Calculated properties

β-Si3N4(10-10) with 4.5 NH2/nm² and 4.5 NH/nm², band of the Si-N stretch of NH2 bonded to Si (mixed with the antisymmetric Si-N stretch of NH bonded to two Si; 4 modes per cell) at the reacting site before the step N-H* + Hf(NMe2)4 → N-Hf(NMe2)3* + HNMe2, 1.3 nm² cell
functional: r2SCAN+rVV10
remark: not checked against measurements
infrared intensity (per cell, field normal to the surface): 140 km/mol

bare Pd(111), ordered monolayer of the phosphonic acid C8H19O3P (R-PO(OH)2 → RPO3H* + ½ H2, R = octyl)
functional: BEEF-vdW on rev-vdW-DF2 geometries
remark: this kind of calculation missed its lab check; r2SCAN+rVV10's magnetism here may be an artefact; at one density or more, without spin, though the layer may be magnetic
packing density with the lowest energy per molecule (out of 3.81, 4.36 and 5.09): 3.81 molecules/nm²